Computed values

## B6SbP5 (space group P31m)
RPA@r2SCAN results
BP–BSb mixing energy (P63mc endmembers as reference): 50.90 meV atom⁻¹

## B3Sb2P (space group Cmc21)
DFT-LDA results
remark: doubtful: it includes the strain energy of another functional's geometry
BP–BSb mixing energy (P63mc endmembers as reference): 34.19 meV atom⁻¹